- HfTi2N2O [I4mm, no. 107]: GGA-PBEsol volume 10.2 Å³/atom
- MgBeZn2S4 [R3m, no. 160], uniaxially strained by +2.4% along [1-100]: PET-MAD-S 1.6 (machine-learned potential) volume 19.2 Å³/atom
- Al3B5N8 [C2]: PET-OMat-S (machine-learned potential) volume 9.0 Å³/atom
- LiCuIn2Se4 [I-4], -2.4% biaxial strain in the (001) plane: PET-OMAD-S (machine-learned potential) volume 24.4 Å³/atom